harmonic transition-state theory on r2SCAN+rVV10//rev-vdW-DF2 predicts that the bond scission of adsorbed RuO(C6H6) that gives Ru(C6H6)* and O* on ruthenium (0001) (remark: the same calculation in rev-vdW-DF2 missed its lab check on barriers; an adsorbate's ring lies on the surface, and has nearly left its metal) has a base-10 logarithm of the forward reaction rate constant in s⁻¹ at 200 °C of 9.1, a base-10 logarithm of the forward reaction rate constant in s⁻¹ at 300 °C of 9.9 and a base-10 logarithm of the forward reaction rate constant in s⁻¹ at 400 °C of 10.5.
harmonic transition-state theory on optB88-vdW//rev-vdW-DF2 gives the dissociation of adsorbed CH3OH into adsorbed CH2OH and H on O-precovered Ir(111) (9.7 O atoms per nm²) (surface cell area 1.03 nm²) (remark: the same calculation in rev-vdW-DF2 missed its lab check on clean surfaces' barriers; the layer rearranges into a higher form than its reference, and a lower one may exist; the barrier may be too high, as the path starts above the reactants' lowest state; the search may have missed a lower arrangement of the layer) a base-10 logarithm of the forward reaction rate constant in s⁻¹ at 200 °C of -0.6, a base-10 logarithm of the forward reaction rate constant in s⁻¹ at 300 °C of 1.8, a base-10 logarithm of the forward reaction rate constant in s⁻¹ at 400 °C of 3.5 and a log10(k_rev/s⁻¹) at 300 °C, per site at unit coverages of 7.8.
harmonic transition-state theory on optB88-vdW//rev-vdW-DF2 predicts that the dissociation of adsorbed MoO2I2 into adsorbed MoO2I and I on B-precovered Mo(321) (16.2 B atoms per nm²) (surface cell area 1.11 nm²) (remark: the same calculation in rev-vdW-DF2 missed its lab check on clean surfaces' barriers; it may split as it lands; the search may have missed a lower arrangement of the layer; no saddle was found on the path; may be too fast, as any rise to the separated fragments isn't counted) has a base-10 logarithm of the forward reaction rate constant in s⁻¹ at 200 °C of 13.0, a base-10 logarithm of the forward reaction rate constant in s⁻¹ at 300 °C of 13.1 and a base-10 logarithm of the forward reaction rate constant in s⁻¹ at 400 °C of 13.1.